{"compound": "TiNiGeSi", "space_group": "Pmn21", "system": "(100) surface, 7.7 Å film", "method": "PBEsol", "electronic density of states near the Fermi level (within about 0.2 eV) [states/eV per atom]": 0.537}
{"compound": "tetragonal Hf2Ag", "space_group": "#139", "method": "PBE", "electronic density of states near the Fermi level (within about 0.2 eV) [states/eV per atom]": 0.423, "avg. Fermi velocity vF [10⁵ m/s]": 4.559}
{"compound": "(001)-oriented tetragonal Fe4Ni surface", "space_group": "#139", "system": "14.2 Å film", "method": "PBE", "remark": "doubtful", "electronic density of states near the Fermi level (within about 0.2 eV) [states/eV per atom]": 1.017}
{"compound": "orthorhombic Fe5Ni", "space_group": "#65", "method": "PBEsol", "electronic density of states near the Fermi level (within about 0.2 eV) [states/eV per atom]": 1.042, "spin polarization near the Fermi level [%]": 14.14, "largest on-site spin moment [μ_B]": 2.342}
{"compound": "(001)-oriented tetragonal Zr2N surface", "space_group": "#136", "system": "6.5 Å film", "method": "PBEsol", "electronic density of states near the Fermi level (within about 0.2 eV) [states/eV per atom]": 0.930}
{"compound": "(100)-oriented orthorhombic SnSi2CGe2 surface", "space_group": "#44", "system": "5.6 Å film", "method": "LDA", "electronic density of states near the Fermi level (within about 0.2 eV) [states/eV per atom]": 0.312}
{"compound": "hexagonal CaCdPb", "space_group": "#189", "method": "PBE", "electronic density of states near the Fermi level (within about 0.2 eV) [states/eV per atom]": 0.204}
{"compound": "(10-10)-oriented hcp Y surface", "space_group": "#194", "system": "12.5 Å film", "method": "r2SCAN+rVV10", "electronic density of states near the Fermi level (within about 0.2 eV) [states/eV per atom]": 1.714}
{"compound": "Sn2GeSi", "space_group": "Cm", "system": "(010) surface, 8.2 Å film", "method": "r2SCAN+rVV10", "remark": "doubtful", "electronic density of states near the Fermi level (within about 0.2 eV) [states/eV per atom]": 0.463}
{"compound": "rhombohedral InGaNSb", "space_group": "#160", "method": "PBEsol", "electronic density of states near the Fermi level (within about 0.2 eV) [states/eV per atom]": 0.241}
{"compound": "NaPb", "space_group": "P4/mmm", "system": "(110) surface, 11.9 Å film", "method": "PBE", "electronic density of states near the Fermi level (within about 0.2 eV) [states/eV per atom]": 0.423}
{"compound": "VO2", "system": "thin film exposing the (100) face, about 11 Å thick, with S for the outermost O", "method": "PBE", "electronic density of states near the Fermi level (within about 0.2 eV) [states/eV per atom]": 0.477, "spin polarization near the Fermi level [%]": 56.71, "largest on-site spin moment [μ_B]": 1.208}